## monoclinic Ag3CsSe2 [C2/m]
r²SCAN+rVV10 results
energy above competing phases: 34 meV/atom